Calculations on a surface Al atom (bonded to 6 Al, and to Cl of the adsorbate; 0.3 Å above the adsorbate-free surface's top heavy atom) beside the adsorbed product of the step MoO2Cl2 → MoO2Cl* + Cl* on bare (111)-oriented aluminum surface (surface coverage 0.91 nm⁻²) with r2SCAN+rVV10 (remark: not fully relaxed in its magnetic state; the product may have lower forms) yield a smallest bond length d(Al–Al) of 2.80 Å, a largest bond length d(Al–Al) of 2.93 Å and a surface–adsorbate Al–Cl bond length of 2.21 Å.